rev-vdW-DF2 run on HfTiSe2Te2 [Pm], sheet, 2 layers (remark: doubtful) finished: E_vac − EF = 5.1 eV
DFT (r2SCAN) run on In6Al [C2/m], (100) surface, 5.8 Å film finished: E_vac − EF = 4.1 eV
DFT (PBEsol) run on zinc tungstate, (001) slab, about 7 Å thick, with Se for the outermost O finished: ionisation energy = 4.8 eV
DFT (PBE) run on IrO2 [P42/mnm], (100) surface, 11.4 Å film finished: avg. NN distance rNN = 1.966 Å, extent of the slab's atomic coordinates along the surface normal = 11.01 Å, shortest nearest-neighbor distance = 1.950 Å
DFT (LDA) run on Ti2AlN [P63/mmc], (11-20) facet, 7.5 Å film finished: E_vac − EF = 3.4 eV
DFT (PBEsol) run on alpha-PbO2-type germanium oxide, (001) facet, 4.8 Å film (remark: doubtful) finished: E_surf = 0.9 J m⁻²
DFT (LDA) run on chalcopyrite zinc tin phosphide, (110) facet, 5.9 Å film finished: E_vac − EF = 5.3 eV
DFT (PBE) run on tetragonal hafnium dioxide, (100) facet, 16.2 Å film finished: avg. NN distance rNN = 2.049 Å, extent of the slab's atomic coordinates along the surface normal = 14.78 Å, shortest nearest-neighbor distance = 2.012 Å